DFT results

When the (001) surface plane of Sr2Ga2S5 (Pbca, #61) (Sr-terminated, with S beneath, from the bulk band edges) is calculated with hybrid DFT (HSE06), the electron affinity (EA) is 1.37 eV.
When the (100) surface plane of AgV3O8 (P2_1/m, #11) (O-terminated, with V beneath, from the bulk band edges) is calculated with hybrid DFT (HSE06), the electron affinity (EA) is 5.25 eV.